Compound  Functional  Result
Cu Σ3(110) twist GB with substitutional S at the open site  PET-MAD (a learned potential)  segregation energy per defect -0.404 eV; boundary energy 0.53 J/m²; excess volume 0.856 Å
Σ = 11 (332) boundary in molybdenum with sulfur segregated to both the large-volume and the small-volume substitutional site  r2SCAN  segregation energy per defect -1.84 eV; excess volume 1.54 Å; specific resistance 1.759 fΩ m²
a Σ5(210) grain boundary in Cu, second form, with C in hole 1  PET-MAD (a learned potential)  segregation energy per defect -0.77 eV; boundary energy 0.626 J/m²; excess volume 0.351 Å
a Σ5(310) grain boundary in Mo with C in hole 1  r2SCAN (our DFT code, on a learned potential's structure, mesh ang: 32)  segregation energy per defect -2.44 eV
Ru (10-13) grain boundary with C at interstitial site 1  PET-MAD (a learned potential, grain ang: 18, relaxed ang: 13)  segregation energy per defect -0.982 eV; excess volume 0.264 Å
Ru (20-21) grain boundary with S at interstitial site 1  LDA (VASP, on a learned potential's structure)  segregation energy per defect -1.01 eV; boundary energy 0.447 J/m²